formula, space group, case, functional, remark, result
SrSe(100)/tetragonal BaTiO3(100) interface, -, -, r2SCAN+rVV10, -, work of separation 0.708 J/m²; shortest distance across 2.47 Å; interface dipole -0.483 eV
Fm-3m Au(100) on I-42d AgInSe2(110), -, -, r2SCAN+rVV10, this method failed a lab check: work of separation, work of separation 1.10 J/m²
rhombohedral Ga2O3(10-11)/BaGeF6(01-12), -, -, r2SCAN+rVV10 with HSE06 band edges, -, valence offset (film less substrate) 2.19 eV; conduction offset (film less substrate) -1.73 eV
Ca4OS3, Pmn21, -, r2SCAN meta-GGA, -, volume 25.1 Å³ per atom
"PbTe(111)/rhombohedral Al2O3(01-12) interface, coincidence cell 2", -, -, r2SCAN+rVV10, -, work of separation 0.433 J/m²; shortest distance across 2.54 Å; interface dipole -0.266 eV
SrTi2Sb2O, P4/mmm, "partner: Al(001), face: (0 0 1)", r2SCAN meta-GGA, -, work of adhesion to Al(001) by r2SCAN 0.53 J/m²; wetting ratio with Al(001) by r2SCAN 0.248; energy of the interface with Al(001) by r2SCAN 1.08 J/m²
"Al(110)/NiSi2(110) interface, coincidence cell 3", -, -, r2SCAN+rVV10, -, work of separation 1.81 J/m²; shortest distance across 2.34 Å; contact potential -0.516 eV
Ag2BaS2(10-11)/Mg3NF3(100) interface, -, -, r2SCAN+rVV10, -, work of separation 0.906 J/m²; shortest distance across 2.55 Å; interface dipole 0.813 eV
Sr2Ge(001)/Cu2HgGeS4(110), -, -, r2SCAN+rVV10 with HSE06 band edges, -, valence offset (film less substrate) 0.370 eV; conduction offset (film less substrate) 0.0707 eV
I4/mmm La2O2Te(101) on F-43m GaAs(110), -, -, r2SCAN+rVV10 with HSE06 band edges, -, valence offset (film less substrate) 1.18 eV; conduction offset (film less substrate) 2.49 eV
Ca2Al2O5(010)/YAlO3(100), -, -, r2SCAN+rVV10 with HSE06 band edges, -, valence offset (film less substrate) 0.937 eV; conduction offset (film less substrate) -1.13 eV
Al host with I solute at T = 600 K, -, -, r2SCAN meta-GGA, -, free energy of segregation to grain boundaries -1.79 eV; segregation energy at the deepest site -2.25 eV; volume added per dissolved atom 18.7 Å³
In(101) bonded to Y2SiO5(001), -, -, r2SCAN+rVV10 with HSE06 band edges, -, electron barrier 2.61 eV
"Hg0.5Cd0.5S/Hg0.375Zn0.625Se heterostructure, (001) orientation, at the in-plane lattice constant of Hg0.0625Cd0.9375S", -, -, HSE06 + spin-orbit coupling, -, electron barrier from the first layer into the second 0.352 eV; hole barrier from the first layer into the second -0.397 eV; calculated first layer's gap 1.16 eV; calculated second layer's gap 1.11 eV
ZnWO4(110)/MgTi2O5(001) interface, -, -, r2SCAN+rVV10, -, work of separation 1.33 J/m²; shortest distance across 1.96 Å; interface dipole 1.64 eV
V2Se9(110)/monoclinic Al2O3(100) interface, -, -, r2SCAN+rVV10, -, work of separation 0.240 J/m²; shortest distance across 2.69 Å; interface dipole -0.471 eV